First-principles data

Sc5Cu4Al intermetallic (P4/mmm); PBEsol; D(E) averaged from about 0.2 eV below to about 0.2 eV above E_F: 0.704 states/eV per atom; Voigt–Reuss–Hill shear modulus: 44.00 GPa; E_VRH: 114.2 GPa; elastic stiffness coefficient c11: 133.0 GPa; elastic stiffness coefficient c12: 70.15 GPa; elastic stiffness coefficient c13: 77.57 GPa
Bi2Sb2Se3Te3 (Imm2); r2SCAN; D(E) averaged from about 0.2 eV below to about 0.2 eV above E_F: 0.561 states/eV per atom
lanthanum aluminum tantalum oxide (LaAlTa2O8) (P2); PBEsol; average nearest-neighbor distance at the 6-coordinate La site: 2.353 angstrom
sodium barium vanadium fluoride (NaBaVF6) (P312), +1% (0001) biaxial strain; PBEsol+DMFT; maximum long-time d-shell magnetic moment in the paramagnetic phase: 1.964 μB; maximum short-time (τ = 0) d-shell moment: 2.079 μB
vanadium silver selenide (V6AgSe8) (R-3); r2SCAN; calculated energy band gap: 0.0 eV
C10HgMn2O10 (P-1), +3% (010) biaxial strain; r2SCAN+rVV10; calculated direct band gap: 3.073 eV
PuAu5 intermetallic (P6/mmm); r2SCAN; enthalpy of formation: -0.4 eV per atom
Co5Al4Pb intermetallic (P4/mmm); PET-OMat-S (machine-learned potential); volume per atom: 13 Å³/atom
Cu3S2Se (P-4m2); r2SCAN; D(E) averaged from about 0.4 eV below to about 0.4 eV above E_F: 0.744 states/eV per atom
ordered In0.25Ga0.75S (R3m); r2SCAN+D3(BJ); directionally averaged hole effective mass (harmonic mean): 0.449 m_0
Au3Mg intermetallic (I4/mmm), uniaxially strained by -1% along [001]; r2SCAN; unit-cell edge length a: 4.114 angstrom; cell length c: 8.173 angstrom; density: 14.77 g/cm³; mean nearest-neighbour distance: 2.899 angstrom; minimum first-shell coordination distance d_min of Mg: 2.899 angstrom; largest Mg–ligand distance in the first coordination shell: 2.909 angstrom
cesium silver cadmium sulfide (CsAgCdS2) (P2/c); PBEsol (remark: doubtful: it relaxed to a cell whose proportions differ from the given one's by over 8%); directionally averaged hole effective mass (harmonic mean): 0.901 m_0